[r2SCAN+rVV10] amorphous GeSe2, reaction Se-Se + H2 → Se-H + H-Se of one molecule with one Se-Se bond, at one 2.41 Å bond picked for a low transition state, with the attacked Se bonded to 1 Ge and 1 Se, and the leaving Se to 1 Se and 1 Ge at an angle of 96° to the bond, before the molecule comes (remark: a learned potential made the glass): Bader charge on the attacked Se atom = -0.25 e, q_Bader(leaving Se) = -0.23 e